1. Na2ReI3Br3, sheet: GGA-PBEsol (remark: doubtful: the cell and its end members may not have kept one structure) mixing energy relative to isostructural Na2ReI6 and Na2ReBr6 sheets 2.554 meV per atom